Computed values

| compound | symmetry | system | functional | elastic Debye temperature θ_D [K] |
|---|---|---|---|---|
| BaZnCdGa₂ | Imm2, No. 44 | on the lattice of BaZnInGa2 | hybrid DFT (HSE06) | 256.4 |